1. a-GaZnO (Ga:Zn = 2:1), O atom (bonded to 2 Ga and 1 Zn at 1.81 to 1.88 Å), defect-free quenched configuration #5: r2SCAN (remark: such values missed their lab check; a learned potential made the glass) ¹⁷O NMR quadrupolar coupling parameter C_Q 4.07 MHz, EFG asymmetry parameter η 0.70
2. ordinary Si-Si bond in the interfacial region of SiO2 on relaxed Si0.5Ge0.5(001), 0.7 Å into the Si0.5Ge0.5 from interface 2, total charge 0, reaction: Si-Si + H2O → Si-OH + H-Si: HISS (remark: one path at one site in one model; not checked against measurements) forward activation energy 2.10 eV, reverse barrier 1.84 eV, reaction energy 0.26 eV